Computed values

wurtzite aluminum nitride (space group P63mc), hydrogen–germanium defect pair (H(i)–Ge(Al)), charge +1, spin 1/2, about Cs symmetry, nucleus: N with 4 Al at 1.87 to 1.90 Å, 2.32 Å from the atom with the most spin; PBEsol on HSE06 geometries (remark: this charge is never the stable one); isotropic hyperfine parameter A_iso of ¹⁴N: 7.40 MHz; axial part b of the ¹⁴N hyperfine interaction (A∥ = a_iso + 2b): 3.03 MHz; ¹⁴N nuclear quadrupole coupling constant: 0.09 MHz; N↑ − N↓ in the atom's Voronoi cell: 0.057 electrons
wurtzite gallium(III) nitride (space group P63mc), vacancy–manganese defect pair (Vac(Ga)–Mn(Ga)), charge 0, spin 5/2, about Cs symmetry, nucleus: N with 3 Ga at 1.92 to 1.93 Å, 3.86 Å from the atom with the most spin, mean of 2 alike; DD-PBE0 on HSE06 geometries (remark: may be spin-contaminated); isotropic hyperfine parameter A_iso of ¹⁴N: 6.63 MHz; axial part b of the ¹⁴N hyperfine interaction (A∥ = a_iso + 2b): 7.34 MHz; ¹⁴N nuclear quadrupole coupling constant: 3.91 MHz; N↑ − N↓ in the atom's Voronoi cell: 0.804 electrons